Computed values

Crystal, Symmetry, Case, Functional, Remark, Result
NbTe₂, -, nanosheet, DFT-r2SCAN, -, work function 5.16 eV
Sn₈Co, P6̄2m, -, DFT-PBEsol, -, bulk modulus 55 GPa
ordered CdSn₀.₅Si₀.₅As₂, I4̄, "point defect Pb_Sn, 1 out of 4", PBEsol+D3(BJ), doubtful: it includes the strain energy of another functional's geometry, substitution energy 0.76 eV
chalcopyrite CuBSe₂, -, "point defect Pd_Cu, doped with 25% palladium", PBEsol+SOC, doubtful, "net spin moment of the cell 0.249 μB; largest spin moment on one atom 0.091 μB; largest orbital moment on one atom, in size 0.021 μB"
wolframite-type TaScO₄, P2/c, "point defect Nb_Ta, 1 out of 4", BEEF-vdW, doubtful: it includes the strain energy of another functional's geometry, substitution energy 0.57 eV
InFe₈, C2/m, -, DFT-HSE06, -, theoretical band gap 0.00 eV
La₂LiO₃H, Immm, "(0 1 0) surface plane, film thickness 7.5 Å", DFT-HSE06, -, theoretical smallest direct gap 3.935 eV
HfZrAg, P4/nmm, -, DFT-PBEsol, -, lowest optical phonon at the zone centre (negative if imaginary) 58.85 cm⁻¹
CrMgRbCsH₆, P3m1, -, DFT-r2SCAN, -, net moment 0.20 μB per atom
Pd₅Ti₂, C2/c, "(0 0 1) surface plane, film thickness 7.1 Å", DFT-r2SCAN, -, mean distance to the nearest neighbour 2.478 Å; distance between the film's outermost nuclei 5.988 Å; shortest distance between two atoms 2.394 Å
ferroelectric LiNbO3, R3c, "Pd substituting for Li, 1 in 14", WC, -, net spin moment of the cell 1 μB; largest spin moment on one atom 0.716 μB
Mo₅W₄Nb, P4/mmm, "point defect Mo_Nb⁰, 40-atom simulation cell", DFT-r2SCAN, -, density of states within about 0.4 eV of the Fermi level 0.496 states/eV per atom